{"compound": "AgGaP2S2Se4", "space_group": "C2, #5", "method": "r2SCAN+D3(BJ)", "ρ [g/cc]": 4.552, "mean nearest-neighbour distance [Å]": 2.225, "unit-cell edge length a [Å]": 6.240, "unit-cell parameter b [Å]": 10.87, "c [Å]": 6.961, "conventional unit-cell parameter β [°]": 106.8}